According to r2SCAN meta-GGA, CdGePSb [I212121] (remark: doubtful: the gap is so narrow that the bands may be inverted) has a hole effective mass m$_{h}$* harmonically averaged over directions of 0.058 m0.